Calculated properties

1. amorphous SiO<sub>2</sub> presenting 1.4 free OH per nm², ligand transfer O* + SOBr2 → O-SOBr* + Br*, which hands Br to a top Si atom (originally bonded to 4 O), 1.45 nm² supercell: rev-vdW-DF2//r²SCAN+rVV10 (remark: not checked against measurements; a lower path may exist; one patch of a glass that a learned potential made; the barrier may be largely the molecule's release from another site; the site is in a strained three-membered ring; the surface is metastable, as it has a lower form) reaction barrier with respect to the adsorbed reactant 1.66 eV, transition-state energy relative to the separated reactants 0.96 eV, energy barrier for the back reaction 1.66 eV, overall barrier (largest rise from any state to a later one) 1.66 eV